First-principles data

- fluorine adatom on a free-standing trigonal-prismatic (2H) WS2 monolayer: HSE06 hybrid DFT (remark: not checked against measurements) binding energy of the free neutral atom to the sheet (positive if bound) 0.96 eV